HSE06 predicts that the Cl-decorated V_O near the interface of amorphous Al$_{2}$O$_{3}$ on ZnO(11$\bar{2}$0) (0.5 Å from interface 1 on the amorphous Al$_{2}$O$_{3}$ side) (remark: one site in one model) has a net spin moment (charge state +1) of 0.00 μB, a length of the Cl atom's shortest bond, to Al (charge state +1) of 2.237 Å and an intrinsic atomic orbital (IAO) charge of the Cl atom (charge state +1) of -0.34 e. r2SCAN+rVV10//rev-vdW-DF2 predicts that the surface reaction HCOOH_ads → HCOO_ads + H_ads on Ru(10$\bar{1}$5) with 8.9 × 10¹⁴ cm⁻² of preadsorbed CO (in-plane cell area 1.35 nm²) (remark: the same calculation in rev-vdW-DF2 missed its lab check on clean surfaces' barriers; the layer rearranges into a higher form than its reference, and a lower one may exist; the search may have missed a lower arrangement of the layer) has an activation barrier from the adsorbed reactant of 0.58 eV. HSE06 (partly with r2SCAN force constants) + T-matrix and Boltzmann transport gives the arsenic interstitial in zinc-blende gallium phosphide [F$\bar{4}$3m, No. 216] (q = -1, defect density 1×10²⁰ cm⁻³, without phonon-carrier scattering) (remark: the same calculation in r2SCAN missed its lab check on dopants that give free carriers; the defect's scattering is probably a little low; from a small supercell, whose images affect the defect strongly) a lattice thermal conductivity at 200 K of 34.0 W/(m K), a lattice thermal conductivity at 400 K of 20.4 W/(m K) and a lattice thermal conductivity at 600 K of 15.2 W/(m K). ωB97X-D3(BJ) predicts that the gas-phase reaction CoCp(CO)2 + Si(OCH3)(OSiH3)3 → Co(CH3O)(CO)2 + Si(OSiH3)3(cyclo[CHCHCHCHCH]) (second reactant: a molecular model of a methoxy group; surface modeled: silica) has a Co-O distance (new bond in the first product) of 1.79 Å, a Co-O Mayer bond order (new bond in the first product) of 0.81, a Hirshfeld charge on the Co in the first product of 0.22 e, a Si-C distance (new bond in the second product) of 1.87 Å, a Si-C Mayer bond order (new bond in the second product) of 0.98 and a Hirshfeld charge on the Si at the reaction site in the second product of 0.56 e. rev-vdW-DF2 predicts that the reaction Ti(CH2)(CH3)* → Ti(CH3)* + CH2* on Si/Ti-terminated Ti5Si3(0001) (remark: this method puts whole depositions too far uphill; the program warned about an electronic state) has a reaction energy (each species adsorbed separately) of -0.30 eV. HISS predicts that a substitutional bismuth impurity at the lanthanum site in A-type lanthanum oxide (total magnetic moment 1 μB for q = +1 and 0 μB for q = 0) (remark: one charge is never the lowest (negative U); such values missed their lab check) has an emission width at 0 K (electron capture at charge +1) of 0.52 eV. r2SCAN predicts that an extra O atom in amorphous Ti60Ni40 (mean over cells, at the most stable site) (remark: a learned potential made the glass) has a distance from O to the nearest host atom of 2.04 Å and a coordination number of O of 6. r2SCAN predicts that an O atom (bonded to 1 In, 1 Ga and 1 Zn; 3.14 Å from the defect) at an O vacancy (charge +2; the missing O was bonded to 2 In and 1 Ga; nearest metals Ga at 1.8 Å, In at 2.4 Å, In at 2.6 Å, Zn at 3.2 Å and In at 3.5 Å) in amorphous In-Ga-Zn oxide (In:Ga:Zn = 5:1:6) (remark: not checked against measurements; a learned potential made the glass; without the cell's charged background, about 0.2 eV higher per unit of positive charge; with the core hole its sign may differ) has an initial-state O 1s binding-energy shift (relative to its element's mean in the defect-free film) of -0.25 eV and an initial-state O 1s binding-energy shift (relative to the same atom without the defect) of -0.01 eV. r2SCAN predicts that a Zn atom (bonded to 4 O; 3.94 Å from the defect) at an O vacancy holding one H (charge -1; as H on metal; the missing O was bonded to 4 Zn; nearest metals Zn at 1.8 Å, Zn at 1.8 Å, Zn at 2.0 Å, Zn at 2.2 Å and Ga at 3.1 Å) in amorphous oxide of Ga and Zn in the atomic ratio 1:2 (remark: not checked against measurements; a learned potential made the glass; it may ionize in a larger cell; metals trap two of the electrons, and in HSE06 such forms are almost never as stable as charge +1; without the cell's charged background, about 0.2 eV higher per unit of positive charge; with the core hole its sign may differ) has an initial-state Zn 1s binding-energy shift (relative to its element's mean in the defect-free film) of -0.48 eV and an initial-state Zn 1s binding-energy shift (relative to the same atom without the defect) of -0.01 eV. PBEsol on r2SCAN+rVV10 geometries gives a ferroelectric o-phase (Pca21) Hf$_{0.5}$Zr$_{0.5}$O$_{2}$ (001) layer between two grounded Mo (110) contacts (8 cation planes, ordered alloy, bcc Mo strained to the film, abrupt single-domain model, polarization relative to cubic fluorite, pointing from bottom to top, one extra O atom between cation planes 4 and 5 from the bottom, one per 79 Å², neutral cell) (remark: not checked against measurements) a formation energy of the added O (relative to O2 at 0 K, uncorrected) of 1.27 eV. rev-vdW-DF2 predicts that the band of the antisymmetric Si-C stretch of CH3 bonded to Si (one mode per cell) at the reacting site after the step O-H* + O-SiMe2(NMe2)* → (O)2SiMe2* + HNMe2 (earlier: SiMe2(NMe2)2 binds at O-H and loses NMe2 as HNMe2) on hydroxylated α-Al2O3(0001), with 15.3 bridging OH per nm² (1.4 nm² cell) (remark: the product may have lower forms) has a mean length of the stretching bonds of 1.891 Å. HISS predicts that a near-interface In vacancy at HfO$_{2}$ on In-terminated InAs(001) (3.5 Å into the InAs from interface 2, the lower cation-terminated (001) face of InAs against HfO2, at a site bonded to 4 As) (remark: one site in one model; the defect moves or rebonds away from this site; not converged with the cell's size; the same calculation in HSE06 missed its lab check) has an effective correlation energy U (charge 0) of -0.73 eV. r2SCAN predicts that indium vacancy with 3 incorporated hydrogen atoms near the interface of amorphous HfO$_{2}$ on amorphous In$_{2}$O$_{3}$ (3.0 Å from interface 1 on the amorphous In$_{2}$O$_{3}$ side) (remark: one site in one model; includes a wider rearrangement of the stack; not checked against measurements) has a binding energy (positive if bound) relative to 3 free H atoms (charge +3 before and after) of 13.50 eV, a binding energy (positive if bound) relative to 3 free H atoms (charge +1 before and after) of 12.55 eV, a binding energy (positive if bound) relative to 3 free H atoms (charge 0 before and after) of 13.26 eV, a binding energy (positive if bound) relative to 3 free H atoms (Fermi level at mid-gap of amorphous In2O3) of 13.14 eV and a binding energy (positive if bound) relative to 3 free H atoms (Fermi level at the CBM of amorphous In2O3) of 12.81 eV. r2SCAN+rVV10 on r2SCAN geometries predicts that an added iridium atom in amorphous SiOₓ at x = 1.75 (ensemble mean over amorphous models, lowest-energy site in each) (remark: not checked against measurements; the glass is a bond-switching model) has a transition level above valence band (+1/-1) of 2.19 eV. HSE06 predicts that a substitutional silicon impurity at the magnesium site in MgZnO$_{2}$ [Pmc2$_{1}$, No. 26] (ordered phase of the alloy) (remark: this charge state isn't settled) has a distance from the Si atom to its nearest neighbour, O (charge +2) of 1.66 Å and a displacement of the Si atom from the lattice site (charge +2) of 0.03 Å. HSE06+D3(BJ)//r2SCAN+rVV10 gives adsorbed Sn cluster of size n = 4 on an isolated MoS$_{2}$ monolayer with a 1/16 fraction of S vacancies in its top S plane (lowest-lying isomer found, unreacted with the support) (remark: the same calculation in r2SCAN+rVV10 missed its lab check; each separated part has a vacancy of its own; the flat form isn't level) a binding energy per atom against isolated adatoms (positive if bound) of -0.69 eV and an energy to split into adsorbed clusters of 2 and 2 atoms of -1.12 eV. PBEsol ΔSCF on r2SCAN+rVV10 geometries gives an F atom (in C5H2F6O2; bonded to C; F-C 1.33 Å; one of 3 alike) of reacted hexafluoroacetylacetone (enol) (inserted into a surface Si-Si bond) on Si(100)-(2×1):F with F–Si–Si–F dimers (adsorbed at an areal density of 0.85/nm²) (remark: its lab check passed, but had no case like this; other products may be lower) a core-level F 1s binding energy (from the vacuum level of the adsorbate-free surface, calibrated to one measured line) of 693.64 eV. HSE06 on r2SCAN geometries predicts that an O atom (bonded to 1 In and 2 Ga; 2.60 Å from the defect) at an O vacancy (charge 0; the missing O was bonded to 3 In and 1 Ga; nearest metals Ga at 1.6 Å, In at 2.1 Å, In at 2.6 Å, In at 2.6 Å and Ga at 3.6 Å) in amorphous oxide of In and Ga in the atomic ratio 1:1 (remark: such values missed their lab check; a learned potential made the glass; the sign means little, as η is near 1) has a quadrupole coupling C_Q of ¹⁷O of 3.42 MHz. rev-vdW-DF2 predicts that an ordered monolayer of the carboxylic acid C5H10O2 (R-COOH → RCOO* + H*, R = butyl, H* on a surface anion) on bare tetragonal SrTiO3(001), TiO2-ended (coverage 4.95 molecules nm⁻², 3 per surface cell) (remark: this kind of calculation missed its lab check) has a monolayer thickness (from the uncoated surface's top atom to the molecules', not counting H) of 7.3 Å. PBEsol on HSE06 geometries gives a complex of a substitutional nitrogen impurity at the oxygen site and a substitutional nitrogen impurity at the oxygen site in magnesium oxide [Fm$\bar{3}$m, No. 225] (charge +3, spin 1/2, about C2v symmetry, nucleus: Mg with 4 O at 1.89 to 2.11 Å and 2 N at 1.98 to 2.54 Å, 2.54 Å from the atom with the most spin, mean of 2 alike) a quadrupole coupling eQVzz/h of ²⁵Mg of -5.40 MHz and a net spin on the atom (in its Voronoi cell) of 0.027 electrons. r2SCAN predicts that an extra Ta atom in organosilicate glass (SiCOH), CH$_{2}$ bridge fraction 25% (in the +1 charge state, mean over the most stable site of each cell) (remark: this method missed its lab check; the glass is a bond-switching model) has a distance from Ta to its nearest atom of 1.77 Å. PBEsol ΔSCF on r2SCAN+rVV10 geometries predicts that a surface Si atom (bonded to 3 N and H; 0.4 Å below the adsorbate-free surface's top heavy atom) beside intact adsorbed Sn(NMe2)4 on clean β-Si$_{3}$N$_{4}$(0001) surface (adsorbed at an areal density of 0.67/nm²) (remark: its lab check passed, but had no case like this; the surface is metastable, as it has a lower form) has a core-level Si 2p3/2 binding energy (from the vacuum level of the adsorbate-free surface, calibrated to one measured line) of 106.55 eV and a core-level Si 2p3/2 binding-energy shift (relative to the substrate's own line) of -0.18 eV. rev-vdW-DF2 predicts that Ni(CH3N(CH3)CH2CHN(CH3)CH3) adsorbed on Ni/Si-terminated NiSi(010) (axes b < a < c) (remark: this method missed its lab check) has a formation energy (against Ni(s), CH4(g), NH3(g) and H2(g)) of 3.43 eV. HSE06 gives V_P near the interface of pseudomorphic In$_{0.5}$Ga$_{0.5}$P on GaAs(001) (z = 0.7 Å into In$_{0.5}$Ga$_{0.5}$P, with z = 0 at interface 1, site surrounded by 3 Ga and 1 In nearest neighbours) (remark: one site in one model; one charge is only metastable; this method missed its lab check; includes rebonding) a mass-weighted displacement ΔQ between the charge states (+3/+1) of 15.4 amu^½ Å. r2SCAN predicts that a substitutional rhodium impurity at the indium site in zinc-blende indium phosphide [F$\bar{4}$3m, No. 216] (charge +2, atom: P with 1 Rh at 2.27 Å and 3 In at 2.65 Å, 2.3 Å from the defect) has a Bader charge of P (ground state) of -0.50 e and a change in the Bader charge of P (from the perfect crystal) of 0.32 e. r2SCAN gives Co at the coincidence interface between Ir(111) and bcc Ta(110) (one impurity atom per 0.77 nm², near-coincidence match of 6:5 surface cells, in-plane rotation 19.5°, misfit accommodated by straining the tantalum 0.8% and -1.3%) (remark: this method missed its lab check; an idealized interface, with no sites tried inside the Ta; the conductor would break within itself first) a Rice-Wang change in the work of separation per solute atom (negative if embrittling) (solute on the Ta fracture surface) of 0.20 eV and a change in the work of separation per area (solute on the Ta fracture surface) of 0.04 J/m². CCSD(T)//ωB97X-D3(BJ) predicts that the removal of OAc from gaseous SiF$_{3}$(OAc) to leave SiF$_{3}$ (remark: not checked against measurements) has a bond dissociation energy at 0 K of 5.49 eV. LDA predicts that rock-salt CaO with 4 Zn for Ca in 16 formula units (one quasi-random cell, stress-free) (remark: not checked against measurements) has an energy relative to 0.75 rock-salt CaO + 0.25 wurtzite ZnO of 139.0 meV per formula unit. HSE06 on r2SCAN geometries predicts that an In atom (bonded to 6 O; to 5 O without the defect; 2.48 Å from the defect) at interstitial H (charge -1; as a hydroxyl; nearest metals Ga at 2.4 Å, In at 2.5 Å, In at 2.6 Å, Ga at 2.9 Å and In at 3.1 Å) in amorphous indium gallium zinc oxide with an atomic ratio of In:Ga:Zn = 3:1:1 (remark: such values missed their lab check, which had only other elements; a learned potential made the glass; it may ionize in a larger cell; metals trap two of the electrons, and in HSE06 such forms are almost never as stable as charge +1; includes a lasting rearrangement of the glass) has a quadrupole coupling C_Q of ¹¹⁵In of -106 MHz. PBE0-D3(BJ)/SMD//B3LYP-D4 gives the aqueous cleavage of the Hf-O bond of Hf(OH)3-OZr(OH)3 (a cluster model of doped or mixed HfO2) by H3PO4 (3 further explicit waters, etchant at 1 mol/L, a path on which the metal first binds the new group) (remark: this method missed its lab check; includes the metal's uptake of water; the metal may hold too few waters; forms with a further bridge, which can be much lower, were left out) a Gibbs energy of the reactant complex relative to the separated reactants (25 °C) of -81.7 kJ/mol, a Gibbs energy of the first transition state relative to the separated reactants (Hf-O forms, 25 °C) of -72.8 kJ/mol, a Gibbs energy of the first intermediate relative to the separated reactants (with the bond whole and a new group other than water on the metal, 25 °C) of -122.5 kJ/mol, a Gibbs energy of the second intermediate relative to the separated reactants (with the bond whole and a new group other than water on the metal, 25 °C) of -89.1 kJ/mol, a Gibbs energy of the third transition state relative to the separated reactants (Hf-O breaks, 25 °C) of -73.9 kJ/mol and a Gibbs energy of the product complex relative to the separated reactants (25 °C) of -100.4 kJ/mol. binary-encounter-Bethe (BEB) theory on Hartree-Fock orbitals with an ωB97M-V threshold gives gaseous Pt(NH2)(acac) (name: (acetylacetonato)(amido)platinum) (remark: not checked against measurements) an electron-impact ionization rate coefficient (Maxwellian electrons, kT = 2 eV) of 7.3e-16 m³/s, an electron-impact ionization rate coefficient (Maxwellian electrons, kT = 3 eV) of 4.9e-15 m³/s, an electron-impact ionization rate coefficient (Maxwellian electrons, kT = 5 eV) of 2.9e-14 m³/s and an electron-impact ionization rate coefficient (Maxwellian electrons, kT = 10 eV) of 1.5e-13 m³/s. G0W0@ωB97X-D3(BJ)//ωB97X-D3(BJ) predicts that gaseous GeF4(py) (name: tetrafluoro(pyridine)germanium) has a binding energy of occupied level 19 (counted from the highest, with levels of like energy grouped) of 19.8 eV.